Relaxed structures from a DFT study of these cases:
- N on O's site with added F near the interface of amorphous HfO2 on amorphous In2O3
- N on O's site near the interface of amorphous HfO2 on amorphous In2O3

They can include metastable forms and reference structures, such as a clean host or a free molecule. Learned potentials proposed many of the starting structures, and made any amorphous part.

A periodic cell (Hf40In52O158), relaxed in r2SCAN:
250
Lattice="11 0 0 0 11 0 0 0 26.2338" pbc="T T T"
Hf 5.216 5.478 0.086
O 10.926 4.438 0.185
O 9.419 7.123 0.217
Hf 7.691 8.182 0.243
O 5.727 9.511 0.232
O 0.989 0.801 0.504
O 3.624 6.561 0.49
In 9.713 0.184 0.566
O 7.613 0.892 0.686
In 1.553 5.664 0.811
O 2.659 3.683 0.916
O 2.651 9.667 1.104
In 0.641 2.815 1.333
In 5.66 0.406 1.378
In 4.248 8.358 1.388
O 3.706 1.283 1.557
O 8.673 9.482 1.577
O 9.826 1.866 1.874
O 5.435 4.861 1.939
O 6.595 7.601 1.902
In 7.913 2.808 1.952
In 10.652 8.44 1.958
O 1.287 7.19 2.284
In 2.119 0.148 2.498
O 5.995 2.214 2.52
In 4.102 3.213 2.579
O 0.774 4.55 2.637
O 8.178 4.619 3.072
O 0.273 10.146 3.179
O 1.234 1.887 3.272
In 6.532 6.039 3.325
In 7.472 9.137 3.31
O 5.744 10.351 3.281
O 9.527 7.421 3.438
O 4.156 7.734 3.391
In 10.134 5.41 3.591
In 10.185 1.254 3.944
In 2.403 6.601 3.945
O 8.141 1.759 4.013
O 3.326 4.633 4.072
In 6.16 1.132 4.501
O 4.2 2.16 4.532
In 1.431 3.599 4.511
O 2.748 10.617 4.565
O 6.839 7.655 4.742
O 10.24 3.371 4.751
O 8.722 9.903 4.772
In 4.378 9.186 4.934
O 0.828 5.649 5.093
In 8.142 3.693 5.18
O 6.303 5.097 5.198
In 0.914 9.676 5.194
In 9.004 7.789 5.495
O 2.392 8.077 5.51
O 9.04 5.67 5.635
In 4.685 3.881 5.704
O 10.795 0.506 5.819
O 6.571 2.6 6.012
In 3.273 1.037 6.144
O 5.209 10.881 6.083
O 1.85 2.737 6.391
In 6.136 6.667 6.666
O 10.67 8.792 6.664
In 10.705 5.021 6.783
In 9.077 10.494 6.751
O 4.799 8.309 6.932
O 4.22 5.466 7.05
O 7.884 8.577 7.169
In 2.935 7.099 7.29
O 4.241 2.565 7.436
In 0.38 1.659 7.563
O 2.069 0.01 7.7
O 10.029 3.246 7.66
O 7.617 0.434 7.947
O 1.507 5.426 7.941
In 6.201 1.977 7.998
In 6.016 9.826 7.953
In 2.877 3.88 8.341
O 9.646 5.934 8.435
O 10.239 0.013 8.548
In 0.648 9.477 8.643
O 7.057 3.705 8.67
O 6.547 6.655 8.737
In 8.455 7.603 8.969
O 2.038 7.927 8.953
O 5.08 0.463 9.107
O 1.637 2.316 9.274
In 9.021 4.032 9.375
In 2.941 0.615 9.605
In 0.569 6.34 9.613
O 7.306 9.417 9.689
In 5.987 4.993 9.899
O 10.382 8.147 9.861
In 8.656 0.166 10.008
O 3.983 4.575 9.953
O 4.464 9.181 10.344
O 9.479 2.138 10.403
O 10.665 4.764 10.628
O 1.553 10.178 10.575
In 0.446 2.759 10.989
In 6.127 8.136 11.019
In 2.707 8.446 11.08
O 7.643 4.335 11.224
O 8.006 7.208 11.156
In 5.404 0.03 11.272
O 1.743 6.617 11.443
O 7.277 0.947 11.549
O 3.744 1.196 11.461
O 5.465 6.238 11.655
O 9.572 10.229 11.817
O 1.951 3.939 11.923
In 3.521 5.309 11.914
In 9.72 8.115 11.883
In 8.336 2.627 12.265
O 1.057 1.409 12.541
O 6.277 9.587 12.522
In 0.804 10.333 12.632
In 7.61 5.783 12.709
O 10.254 3.358 12.841
In 0.276 5.185 12.78
In 2.984 2.314 13.077
O 2.861 9.166 13.128
O 4.45 3.809 13.213
O 9.583 6.415 13.221
O 0.146 8.465 13.333
In 7.966 10.559 13.273
O 9.085 1.332 13.883
O 3.157 6.241 13.912
O 7.205 3.251 14.033
Hf 0.016 2.063 14.35
O 1.459 3.54 14.386
O 6.632 5.771 14.498
O 0.458 0.029 14.616
O 3.692 0.962 14.653
Hf 3.431 8.094 14.716
O 8.725 9.051 14.707
Hf 5.497 4.031 14.862
O 6.987 0.448 15.087
O 0.302 5.943 15.188
Hf 10.493 7.918 15.161
O 5.512 8.059 15.333
O 6.024 9.434 15.28
Hf 2.225 5.15 15.431
O 9.886 3.303 15.52
Hf 8.032 2.243 15.62
O 1.458 8.539 15.624
In 2.14 10.898 15.754
Hf 5.082 0.272 16.027
O 3.514 3.692 15.974
O 6 2.527 16.29
O 9.002 6.495 16.254
O 3.679 9.568 16.302
Hf 6.951 6.707 16.368
O 3.118 6.802 16.425
Hf 8.029 10.003 16.399
O 0.963 1.704 16.467
O 9.146 0.763 16.57
O 5.537 5.198 16.588
Hf 10.062 4.806 16.753
O 10.017 9.253 16.957
O 8.135 3.729 17.154
O 1.272 4.581 17.194
O 7.222 8.421 17.424
O 3.495 0.937 17.499
Hf 2.554 2.849 17.574
Hf 2.272 8.169 17.591
O 6.344 10.922 17.555
Hf 10.842 0.483 17.65
O 1.411 10.138 17.869
Hf 6.284 3.99 17.969
O 0.488 7.216 18.004
O 7.079 5.873 18.293
O 4.377 3.271 18.476
O 10.396 4.405 18.76
O 8.494 10.133 18.815
Hf 10.014 8.509 18.937
O 1.319 1.488 18.997
O 9.854 1.539 19.03
Hf 6.485 9.626 19.058
O 2.892 6.406 19.229
Hf 1.018 5.641 19.328
O 3.067 8.96 19.344
Hf 2.854 0.024 19.373
O 2.062 3.788 19.505
O 5.64 7.89 19.566
O 8.813 7.274 19.845
O 4.893 10.711 19.822
Hf 0.082 2.864 20.067
O 6.046 4.347 20.096
Hf 6.947 6.362 20.234
O 10.549 9.927 20.225
Hf 8.79 0.501 20.429
Hf 4.032 3.499 20.428
O 7.107 1.722 20.535
O 0.309 7.407 20.526
Hf 3.865 7.466 20.564
O 3.541 1.581 20.759
O 7.101 10.178 21.005
O 0.211 4.863 21.109
O 8.335 5.101 21.235
O 1.886 10.618 21.24
O 9.463 2.423 21.303
Hf 5.536 0.682 21.504
O 5.325 6.514 21.608
Hf 7.369 3.426 21.758
O 3.135 4.697 21.772
Hf 9.726 6.516 21.825
Hf 0.797 9.008 21.776
O 0.981 2.396 21.909
O 7.684 7.553 22.004
O 5.282 2.76 22.094
O 2.624 7.864 22.094
O 9.215 0.052 22.335
O 9.914 8.49 22.612
O 4.17 10.83 22.683
Hf 2.387 1.003 22.766
Hf 1.214 4.381 22.923
Hf 7.924 9.499 22.881
Hf 10.132 1.716 23.234
O 6.412 4.701 23.175
O 0.39 6.367 23.194
O 6.682 0.235 23.45
O 8.109 2.683 23.436
Hf 4.345 4.361 23.452
Hf 6.528 6.698 23.476
O 2.889 2.796 23.687
O 6.081 8.736 23.665
O 0.72 0.515 23.758
O 10.621 3.613 23.853
O 8.903 6.259 23.86
O 1.08 8.928 23.86
Hf 2.555 7.243 24.14
O 4.587 6.32 24.16
O 2.466 5.181 24.282
Hf 4.957 10.257 24.516
Hf 10.375 7.812 24.695
O 3.058 0.415 24.793
O 8.517 9.013 24.783
O 3.445 8.889 24.934
O 9.263 1.063 24.964
Hf 7.328 1.748 25.053
In 9.299 4.685 25.222
O 4.863 3.787 25.355
O 5.393 1.099 25.509
O 6.748 6.564 25.59
O 1.137 7.176 25.617
Hf 1.694 10.115 25.553
In 3.445 2.21 25.811
O 7.788 3.524 26.098
O 10.829 9.431 26.204

A periodic cell (FHf40In52NO157, charge -2), relaxed in r2SCAN:
251
Lattice="11 0 0 0 11 0 0 0 26.2338" pbc="T T T"
O 10.921 9.53 0.056
Hf 5.442 5.605 0.236
Hf 7.732 8.233 0.216
O 5.882 9.555 0.219
O 9.523 7.194 0.26
O 10.974 4.622 0.434
In 9.842 0.272 0.593
O 1.104 0.875 0.566
O 3.814 6.621 0.605
O 7.749 0.914 0.721
In 1.746 5.793 0.753
O 2.72 3.759 0.988
O 2.848 9.726 1.145
In 5.748 0.431 1.359
In 0.78 2.946 1.403
O 3.794 1.35 1.579
In 4.424 8.418 1.56
O 6.508 7.413 1.742
O 8.709 9.412 1.671
O 9.931 2.011 1.848
In 7.967 2.926 2.004
O 5.548 4.752 2.029
In 10.712 8.443 1.992
O 1.481 7.375 2.211
In 2.163 0.202 2.469
O 6.114 2.125 2.587
In 4.195 3.183 2.654
O 1.046 4.844 2.873
O 8.256 4.79 2.977
O 5.638 10.173 3.111
O 0.242 10.257 3.167
O 1.397 2.008 3.281
In 7.474 9.135 3.308
In 6.507 5.99 3.431
O 4.288 7.558 3.504
In 10.158 5.357 3.602
O 9.887 7.449 3.693
In 10.3 1.402 3.863
In 2.388 6.533 3.88
O 8.271 2.023 4.027
O 3.499 4.606 4.167
O 2.769 10.573 4.448
In 6.37 0.991 4.485
O 4.336 2.11 4.551
O 10.433 3.433 4.646
O 7.117 7.603 4.587
In 1.574 3.668 4.662
O 7.96 10.456 4.83
In 4.334 9.09 4.983
In 0.94 9.72 5.206
O 6.468 5.027 5.366
O 2.327 8.096 5.407
In 8.355 3.57 5.505
O 1.263 5.622 5.598
O 10.695 0.51 5.681
O 9.292 5.476 5.733
In 8.967 7.503 5.652
In 4.84 3.758 5.774
In 3.248 0.956 6.026
O 5.175 10.858 5.991
O 6.709 2.418 6.149
O 1.817 2.599 6.439
O 10.402 8.867 6.428
In 9.012 10.524 6.595
O 4.763 8.031 6.771
In 2.689 6.697 7.044
In 10.784 4.928 7.142
In 6.086 6.336 7.1
O 4.241 5.228 7.186
O 7.686 7.838 7.279
O 1.917 10.877 7.347
O 4.251 2.361 7.38
O 9.66 3.028 7.35
In 0.337 1.509 7.516
In 5.988 1.252 7.707
O 7.462 10.75 7.971
O 1.634 4.987 8.168
In 5.931 9.2 8.206
O 10.238 6.584 8.343
O 10.17 10.953 8.368
In 2.925 3.469 8.502
O 7.364 4.981 8.512
O 1.789 7.627 8.613
In 0.22 8.967 8.573
O 4.668 10.86 8.814
In 8.332 6.959 9.143
O 6 7.28 9.121
O 1.49 2.033 9.332
In 8.667 3.311 9.269
In 2.62 0.145 9.429
O 6.621 2.223 9.484
O 10.442 4.304 9.748
In 0.83 6.024 9.813
O 9.497 8.745 9.786
In 8.671 10.698 9.975
O 4.04 4.007 10.131
In 6.029 4.366 10.072
O 1.366 9.751 10.233
O 6.647 9.765 10.343
O 9.36 1.694 10.591
In 5.633 0.605 10.695
In 0.3 2.943 11.048
O 3.66 0.915 11.126
O 3.608 7.177 11.106
In 5.721 7.726 11.142
O 7.799 4.06 11.2
O 7.928 7.06 11.202
O 1.581 4.726 11.481
O 0.46 7.163 11.526
O 5.721 5.631 11.766
In 2.148 8.533 11.809
In 3.619 5.178 11.915
In 9.601 8.158 11.928
O 8.992 10.232 12.102
O 6.741 0.954 12.377
In 8.256 2.429 12.386
F 1.683 10.65 12.627
O 0.958 1.9 12.749
O 10.095 3.713 12.81
In 7.671 5.578 12.789
In 3.091 1.814 12.881
O 6.006 8.571 13.021
O 4.332 3.432 13.103
In 0.182 5.519 13.054
In 10.624 10.979 13.265
In 7.238 10.178 13.417
O 9.392 6.626 13.451
O 10.881 8.934 13.509
N 3.194 8.674 13.588
O 9.272 1.508 13.999
O 7.166 3.497 14.095
O 3.866 5.769 14.095
O 1.386 4.133 14.307
Hf 4.674 7.68 14.426
O 6.467 6.088 14.478
O 3.753 0.84 14.573
Hf 0.105 2.672 14.59
In 2.348 10.187 14.707
Hf 5.248 4.207 14.764
O 0.679 6.497 14.9
O 8.515 9.124 14.886
O 0.606 0.561 15.108
O 6.888 0.385 15.194
Hf 10.393 8.054 15.267
Hf 7.919 2.235 15.604
O 9.61 3.653 15.629
Hf 2.345 5.545 15.565
O 5.926 8.426 15.797
O 3.499 3.813 15.931
O 1.144 8.907 15.861
O 5.868 2.633 16.239
O 3.356 7.196 16.242
Hf 4.858 0.595 16.273
O 9.108 6.526 16.278
Hf 7.052 6.921 16.396
O 3.655 9.957 16.519
O 9.152 0.871 16.596
O 0.846 2.494 16.611
Hf 8.062 10.12 16.596
O 5.675 5.362 16.651
O 9.985 9.358 17.021
Hf 9.341 4.766 17.275
Hf 0.099 0.759 17.363
O 1.756 5.092 17.439
Hf 2.395 8.578 17.364
O 7.999 3.253 17.474
O 6.267 10.819 17.551
O 3.629 1.284 17.7
Hf 2.537 3.13 17.661
O 7.578 8.415 17.732
Hf 6.206 4.039 17.98
O 1.323 10.329 18.148
O 7.591 5.66 18.249
O 0.703 7.472 18.154
O 4.361 3.567 18.554
O 10.576 4.493 18.787
O 8.493 10.338 18.886
O 10.066 1.562 19.027
O 1.465 1.691 18.954
Hf 10.162 8.681 18.956
Hf 6.554 9.684 19.155
O 3.15 9.009 19.311
Hf 2.879 0.155 19.381
Hf 1.211 5.855 19.364
O 5.79 7.87 19.499
O 2.092 3.899 19.67
O 3.17 6.22 19.667
O 9.076 7.272 19.873
O 4.931 10.767 19.899
Hf 0.211 2.96 20.103
O 6.133 4.51 20.091
Hf 7.151 6.445 20.197
Hf 8.934 0.622 20.431
O 10.509 10.001 20.417
Hf 4.062 3.74 20.516
O 7.194 1.834 20.59
Hf 4.01 7.651 20.601
O 0.493 7.547 20.654
O 3.651 1.756 20.789
O 7.145 10.284 21.089
O 0.275 5.003 21.188
O 9.571 2.543 21.32
O 8.418 5.202 21.311
O 1.97 10.776 21.255
Hf 5.589 0.827 21.492
O 5.505 6.631 21.612
Hf 7.441 3.529 21.812
Hf 9.886 6.613 21.845
Hf 0.883 9.158 21.831
O 1.072 2.527 22
O 3.189 4.772 22.002
O 7.825 7.663 21.975
O 5.364 2.91 22.138
O 2.786 8.043 22.155
O 9.28 0.2 22.401
O 10.026 8.588 22.699
O 4.281 10.973 22.739
Hf 2.484 1.118 22.823
Hf 8.043 9.614 22.899
Hf 1.299 4.515 23.018
Hf 10.241 1.843 23.26
O 6.502 4.776 23.265
O 0.575 6.499 23.269
Hf 6.608 6.792 23.411
O 8.21 2.773 23.472
O 6.807 0.322 23.563
Hf 4.454 4.434 23.603
O 6.195 8.824 23.675
O 0.813 0.615 23.775
O 3.01 2.859 23.825
O 9.094 6.351 23.889
O 1.183 9.05 23.906
O 10.735 3.719 24.007
Hf 2.67 7.329 24.12
O 4.664 6.428 24.155
O 2.517 5.267 24.479
Hf 5.069 10.339 24.539
Hf 10.483 7.915 24.726
O 8.62 9.106 24.832
O 3.149 0.465 24.865
O 3.565 8.956 24.944
O 9.4 1.179 25.012
Hf 7.459 1.803 25.082
In 9.399 4.828 25.34
O 4.955 3.931 25.518
O 6.918 6.607 25.508
O 5.493 1.2 25.563
Hf 1.838 10.123 25.611
O 1.28 7.368 25.666
In 3.543 2.288 25.872
O 7.886 3.609 26.152

A periodic cell (FHf40In52NO157, charge -2), relaxed in r2SCAN:
251
Lattice="11 0 0 0 11 0 0 0 26.2338" pbc="T T T"
O 9.534 7.12 0.207
Hf 7.718 8.156 0.198
O 5.909 9.48 0.162
Hf 5.553 5.529 0.335
O 0.049 4.599 0.384
O 3.899 6.536 0.541
In 9.872 0.254 0.621
O 1.087 0.823 0.564
In 1.831 5.753 0.618
O 7.758 0.866 0.725
O 2.744 3.707 0.987
O 2.843 9.662 1.108
In 5.756 0.34 1.365
In 0.788 2.948 1.44
In 4.423 8.345 1.549
O 3.799 1.276 1.573
O 6.492 7.207 1.627
O 8.676 9.31 1.65
O 9.917 2.018 1.86
In 10.716 8.341 1.929
In 7.937 2.904 2.055
O 5.576 4.602 2.084
O 1.504 7.277 2.112
In 2.143 0.146 2.448
O 6.117 1.995 2.623
In 4.19 3.06 2.709
O 1.019 4.774 2.905
O 8.252 4.796 2.948
O 5.537 9.958 3.02
O 0.191 10.212 3.058
O 1.395 1.96 3.282
In 7.48 9.149 3.326
In 6.455 5.93 3.474
O 4.288 7.375 3.455
In 10.138 5.34 3.642
O 9.998 7.461 3.745
In 2.346 6.418 3.822
In 10.286 1.411 3.883
O 8.25 2.028 4.079
O 3.495 4.469 4.198
O 7.138 7.565 4.522
O 2.696 10.528 4.46
In 6.365 0.974 4.582
O 4.386 1.96 4.636
O 10.416 3.406 4.703
In 1.549 3.605 4.695
In 4.228 8.982 4.867
O 7.863 10.447 4.896
In 0.8 9.599 5.059
O 2.233 8.033 5.288
O 6.436 4.956 5.412
In 8.342 3.55 5.577
O 1.257 5.572 5.61
O 10.69 0.472 5.68
O 9.252 5.482 5.72
In 8.934 7.51 5.675
In 4.806 3.672 5.83
In 3.222 0.83 6.104
O 5.121 10.616 6.111
O 6.721 2.347 6.258
O 1.86 2.542 6.448
O 10.338 8.893 6.467
O 4.61 7.833 6.654
In 8.969 10.554 6.653
In 2.642 6.699 7.012
In 10.75 5.003 7.147
In 6.028 6.269 7.152
O 7.552 7.853 7.225
O 4.189 5.125 7.268
O 9.65 3.105 7.413
In 0.336 1.56 7.518
O 4.226 2.259 7.467
O 1.891 10.862 7.527
In 5.741 9.257 7.849
In 6.018 1.308 7.9
O 7.421 10.707 8.143
O 1.599 5.031 8.196
O 10.138 0.065 8.394
O 10.111 6.589 8.379
In 2.961 3.548 8.518
O 7.271 5.122 8.617
O 1.719 7.709 8.565
In 0.285 9.172 8.573
O 4.746 10.841 9.012
In 8.223 7.15 9.165
O 5.924 7.601 9.157
O 1.496 2.114 9.349
In 8.676 3.481 9.315
In 2.658 0.256 9.511
O 6.647 2.33 9.621
In 0.801 6.116 9.795
O 9.49 8.852 9.767
O 10.435 4.406 9.884
In 8.671 10.823 10.003
O 4.017 4.039 10.217
In 5.998 4.423 10.185
O 1.325 9.925 10.392
O 9.365 1.827 10.625
In 5.617 0.731 10.862
In 0.345 2.945 11.022
O 3.323 7.117 11.022
O 6.621 9.896 11.127
O 3.633 1.065 11.211
In 5.494 7.891 11.167
O 7.813 4.275 11.282
O 7.806 7.292 11.288
O 1.567 4.717 11.536
O 0.437 7.21 11.525
O 5.645 5.794 11.799
In 2.144 8.603 11.795
In 9.599 8.258 11.871
In 3.569 5.251 11.972
O 9.065 10.366 12.082
In 8.305 2.614 12.391
O 6.694 1.311 12.526
O 0.948 1.744 12.724
In 7.585 5.792 12.825
In 3.086 1.976 12.939
O 10.174 3.717 12.864
N 4.418 8.618 12.918
In 0.16 5.55 12.975
F 2.165 10.424 13.009
In 10.677 0.047 13.172
O 4.351 3.566 13.166
In 7.206 10.376 13.236
O 0.01 9.004 13.374
O 9.402 6.738 13.459
O 5.211 9.613 13.727
O 9.239 1.591 13.999
O 7.199 3.801 14.205
O 3.863 5.957 14.179
O 1.469 4.067 14.293
O 6.4 6.462 14.543
Hf 0.085 2.7 14.58
O 3.619 1.109 14.732
O 8.581 9.235 14.728
Hf 5.246 4.362 14.793
O 0.713 6.508 14.783
Hf 4.724 7.898 14.87
O 0.429 0.603 15.117
Hf 10.422 8.104 15.111
In 2.235 10.579 15.094
O 6.901 0.434 15.179
Hf 2.325 5.522 15.533
Hf 7.929 2.292 15.566
O 9.666 3.676 15.657
O 1.27 8.839 15.653
O 3.551 3.891 15.97
O 6.235 8.539 16.059
O 3.841 9.734 16.142
Hf 4.971 0.626 16.191
O 5.885 2.647 16.217
O 9.216 6.531 16.275
O 3.366 7.17 16.348
Hf 7.213 6.902 16.502
Hf 8.074 10.127 16.493
O 9.099 0.916 16.586
O 0.881 2.464 16.613
O 5.76 5.39 16.666
O 10.082 9.472 16.874
Hf 9.399 4.753 17.308
Hf 0.041 0.792 17.386
O 1.698 5.073 17.403
Hf 2.3 8.538 17.373
O 8.028 3.259 17.468
O 6.273 10.788 17.533
O 3.703 1.196 17.647
Hf 2.56 3.134 17.658
O 7.931 8.397 17.817
O 1.554 10.47 17.777
Hf 6.237 4.021 17.98
O 0.66 7.522 18.112
O 7.657 5.644 18.259
O 4.398 3.497 18.544
O 10.599 4.476 18.819
Hf 9.938 8.648 18.796
O 8.511 10.426 18.814
O 10.082 1.602 19.035
O 1.501 1.68 18.968
Hf 6.603 9.689 19.133
O 3.139 9.068 19.194
O 5.855 7.846 19.335
Hf 2.94 0.176 19.355
Hf 1.217 5.851 19.374
O 2.14 3.914 19.642
O 3.155 6.313 19.559
O 9.096 7.208 19.9
O 4.967 10.67 19.945
Hf 0.256 2.949 20.14
O 6.148 4.48 20.076
Hf 7.167 6.418 20.22
O 10.541 9.922 20.223
Hf 8.957 0.625 20.425
Hf 4.115 3.676 20.523
Hf 4.051 7.706 20.497
O 7.216 1.804 20.581
O 3.708 1.709 20.744
O 0.542 7.434 20.65
O 7.221 10.249 21.045
O 0.31 4.93 21.193
O 1.952 10.773 21.208
O 9.597 2.507 21.338
O 8.452 5.14 21.274
Hf 5.643 0.773 21.543
O 5.501 6.684 21.496
Hf 0.879 9.115 21.724
Hf 7.464 3.495 21.818
Hf 9.922 6.543 21.834
O 1.113 2.489 21.993
O 3.217 4.728 21.972
O 7.825 7.603 21.973
O 2.813 8.075 22.035
O 5.388 2.852 22.145
O 9.352 0.133 22.361
O 10.039 8.541 22.621
O 4.266 10.948 22.727
Hf 2.479 1.068 22.835
Hf 8.07 9.571 22.874
Hf 1.334 4.457 23.032
O 6.477 4.795 23.164
O 0.661 6.471 23.222
Hf 10.242 1.808 23.288
Hf 6.529 6.809 23.38
O 6.801 0.318 23.488
O 8.209 2.756 23.487
Hf 4.46 4.41 23.614
O 6.177 8.838 23.588
O 0.819 0.617 23.811
O 3.011 2.832 23.815
O 1.185 9.053 23.806
O 9.207 6.296 23.86
O 10.751 3.683 23.996
O 4.6 6.447 23.966
Hf 2.658 7.322 24.005
O 2.534 5.245 24.492
Hf 5.06 10.303 24.531
Hf 10.5 7.887 24.673
O 8.601 9.012 24.777
O 3.151 0.43 24.869
O 3.559 8.927 24.871
O 9.382 1.121 25.005
Hf 7.461 1.791 25.114
In 9.424 4.829 25.374
O 6.913 6.547 25.412
O 5.003 3.91 25.501
O 5.509 1.148 25.56
O 1.321 7.405 25.602
Hf 1.825 10.063 25.588
In 3.563 2.253 25.88
O 7.886 3.593 26.165
O 10.891 9.488 26.23

A periodic cell (FHf40In52NO157), relaxed in r2SCAN:
251
Lattice="11 0 0 0 11 0 0 0 26.2338" pbc="T T T"
O 10.888 9.493 0.025
O 9.53 7.138 0.25
Hf 7.727 8.145 0.212
Hf 5.608 5.466 0.336
O 5.851 9.464 0.262
O 0.013 4.585 0.421
O 3.92 6.442 0.531
In 9.849 0.246 0.604
O 1.088 0.828 0.577
In 1.825 5.713 0.565
O 7.746 0.879 0.736
O 2.743 3.686 1
O 2.811 9.667 1.119
In 5.754 0.339 1.397
In 0.79 2.924 1.432
In 4.34 8.286 1.406
O 3.805 1.27 1.6
O 6.551 7.177 1.663
O 8.685 9.339 1.669
O 9.933 1.988 1.867
In 10.73 8.334 1.917
In 7.955 2.854 2.048
O 5.599 4.598 2.116
O 1.508 7.247 2.087
In 2.15 0.146 2.45
O 6.124 2.015 2.64
In 4.204 3.062 2.71
O 1.044 4.761 2.913
O 8.279 4.688 3.083
O 0.23 10.184 3.107
O 5.678 10.144 3.226
O 1.413 1.953 3.297
In 7.524 9.117 3.341
O 4.276 7.476 3.374
In 6.527 5.909 3.463
In 10.183 5.33 3.654
O 9.96 7.438 3.72
In 2.38 6.425 3.784
In 10.328 1.379 3.878
O 8.286 1.922 4.071
O 3.522 4.49 4.199
O 7.136 7.548 4.547
O 2.753 10.536 4.471
In 6.394 0.909 4.557
O 4.407 1.969 4.643
O 10.434 3.382 4.703
In 1.571 3.614 4.692
In 4.285 9.008 4.836
O 7.927 10.359 4.966
In 0.875 9.61 5.087
O 2.281 8.026 5.272
O 6.465 4.953 5.416
In 8.364 3.532 5.495
O 1.251 5.584 5.589
O 10.753 0.468 5.685
O 9.275 5.472 5.744
In 8.958 7.501 5.667
In 4.847 3.668 5.821
In 3.275 0.855 6.098
O 6.757 2.325 6.221
O 5.184 10.644 6.16
O 1.907 2.571 6.449
O 10.387 8.872 6.446
O 4.664 7.85 6.61
In 9.037 10.552 6.659
In 2.672 6.663 6.963
In 6.057 6.282 7.123
In 10.749 4.992 7.175
O 4.222 5.138 7.234
O 7.59 7.863 7.221
O 9.653 3.074 7.389
In 0.395 1.564 7.498
O 4.276 2.275 7.47
O 1.985 10.889 7.487
In 5.797 9.255 7.826
In 6.055 1.293 7.87
O 1.618 4.997 8.16
O 7.505 10.736 8.185
O 10.251 0.026 8.349
O 10.156 6.668 8.362
In 2.974 3.519 8.51
O 1.79 7.652 8.531
O 7.273 5.143 8.6
In 0.248 9.002 8.556
O 4.818 10.808 9.017
In 8.226 7.15 9.169
O 5.953 7.636 9.155
O 1.503 2.1 9.338
In 8.655 3.485 9.276
In 2.653 0.193 9.503
O 6.668 2.342 9.577
O 9.451 8.875 9.748
O 10.442 4.417 9.767
In 0.853 6.09 9.775
In 8.866 10.91 9.948
O 4.009 4.135 10.173
In 5.995 4.433 10.178
O 1.322 9.809 10.277
O 9.399 1.879 10.578
In 5.636 0.674 10.842
In 0.34 3.009 10.992
O 3.665 1.139 11.095
O 3.403 7.239 11.087
O 7.806 4.287 11.242
In 5.468 7.891 11.189
O 7.818 7.27 11.268
O 6.446 9.788 11.409
O 1.567 4.789 11.498
O 0.352 7.183 11.463
O 5.641 5.825 11.793
In 9.563 8.279 11.877
In 1.972 8.557 11.876
In 3.571 5.287 11.974
O 9.12 10.409 12.007
O 6.765 1.298 12.418
In 8.323 2.655 12.397
F 1.944 10.709 12.637
O 0.928 1.897 12.696
O 10.131 3.769 12.821
In 7.591 5.784 12.82
In 3.068 1.93 12.889
In 0.141 5.572 12.997
O 4.316 3.545 13.119
In 10.722 0.073 13.179
O 4.709 8.828 13.191
O 0.055 9.006 13.34
In 7.32 10.446 13.257
O 9.387 6.772 13.458
N 3.257 8.636 13.64
O 9.259 1.568 13.973
O 7.177 3.689 14.157
O 3.869 5.854 14.22
O 1.402 4.118 14.279
O 3.764 0.911 14.549
O 6.408 6.311 14.52
Hf 0.092 2.69 14.583
O 8.607 9.309 14.644
In 2.376 10.298 14.735
Hf 5.229 4.259 14.797
O 0.712 6.546 14.785
Hf 4.617 7.698 14.918
O 6.855 0.413 15.132
O 0.611 0.595 15.05
Hf 10.411 8.112 15.121
Hf 7.912 2.271 15.576
O 9.623 3.661 15.631
Hf 2.279 5.493 15.569
O 1.188 8.897 15.731
O 6.228 8.525 15.861
O 3.489 3.824 15.953
Hf 4.876 0.586 16.237
O 5.863 2.643 16.223
O 9.178 6.521 16.249
O 3.797 9.783 16.312
O 3.281 7.136 16.402
O 9.104 0.875 16.547
Hf 7.186 6.883 16.472
Hf 8.031 10.102 16.473
O 0.827 2.484 16.604
O 5.698 5.393 16.657
O 9.993 9.397 16.858
Hf 9.375 4.738 17.295
Hf 0.048 0.787 17.359
O 1.643 5.052 17.414
Hf 2.269 8.606 17.393
O 8.002 3.249 17.462
O 6.27 10.784 17.5
O 3.614 1.216 17.644
Hf 2.52 3.119 17.681
O 7.824 8.39 17.78
Hf 6.203 4.023 17.976
O 1.41 10.421 17.972
O 0.633 7.518 18.139
O 7.626 5.64 18.237
O 4.363 3.505 18.546
O 10.554 4.472 18.829
Hf 9.92 8.649 18.808
O 8.479 10.401 18.813
O 10.063 1.57 19.024
O 1.469 1.702 18.961
Hf 6.564 9.7 19.135
O 3.127 9.065 19.247
Hf 2.885 0.177 19.392
Hf 1.179 5.855 19.38
O 5.817 7.862 19.365
O 3.128 6.274 19.588
O 2.102 3.914 19.665
O 9.06 7.214 19.892
O 4.947 10.742 19.901
Hf 0.215 2.947 20.139
O 6.124 4.484 20.069
Hf 7.139 6.42 20.209
O 10.474 9.905 20.274
Hf 8.938 0.606 20.425
Hf 4.074 3.7 20.524
Hf 4.013 7.681 20.513
O 7.196 1.804 20.595
O 0.506 7.432 20.672
O 3.657 1.727 20.779
O 7.176 10.249 21.06
O 0.269 4.93 21.208
O 1.91 10.78 21.227
O 9.568 2.499 21.339
O 8.416 5.151 21.285
Hf 5.606 0.795 21.524
O 5.485 6.666 21.506
Hf 0.843 9.113 21.737
Hf 7.441 3.498 21.824
Hf 9.892 6.545 21.843
O 1.075 2.485 22.009
O 3.187 4.736 21.997
O 7.804 7.609 21.987
O 5.363 2.869 22.143
O 2.787 8.076 22.055
O 9.321 0.137 22.379
O 10.015 8.536 22.651
O 4.256 10.94 22.733
Hf 2.461 1.077 22.839
Hf 8.05 9.57 22.888
Hf 1.308 4.459 23.034
O 6.46 4.787 23.201
O 0.641 6.471 23.237
Hf 10.228 1.804 23.283
Hf 6.499 6.806 23.375
O 6.787 0.327 23.524
O 8.199 2.777 23.505
Hf 4.441 4.406 23.621
O 6.171 8.837 23.643
O 0.807 0.614 23.836
O 2.997 2.828 23.829
O 1.166 9.052 23.823
O 9.197 6.291 23.891
O 10.742 3.673 24.018
O 4.569 6.443 23.961
Hf 2.639 7.319 24.008
O 2.501 5.238 24.522
Hf 5.042 10.313 24.531
Hf 10.486 7.877 24.684
O 8.597 9.028 24.805
O 3.145 0.428 24.873
O 3.546 8.913 24.916
O 9.362 1.139 25.017
Hf 7.436 1.785 25.103
In 9.414 4.784 25.356
O 6.893 6.566 25.421
O 4.999 3.879 25.509
O 5.496 1.127 25.592
O 1.304 7.401 25.617
Hf 1.802 10.076 25.573
In 3.557 2.238 25.885
O 7.843 3.621 26.199
